Calculated properties

[HSE06 (partly with r2SCAN force constants) + T-matrix] OZn, zinc-site gold (Au_Zn), charge state +1, Au relaxed off-center (remark: not checked against measurements; the defect's scattering is probably a little low; a charged defect's resonance can depend on the cell's size): ν_res, lowest resonant scattering frequency of phonons, sharp or broad, from phase shifts = 2.0 THz
[HSE06 (partly with r2SCAN force constants) + T-matrix] zincblende GeSi, interstitial chromium atom (Cr_i), ordered model, q = +1, spin moment 5 μB (remark: not checked against measurements; leaves out scattering by the defect's spin or reorientation; the real, disordered material conducts heat much less well): ν_res, lowest resonant scattering frequency of phonons, sharp or broad, from phase shifts = 4.7 THz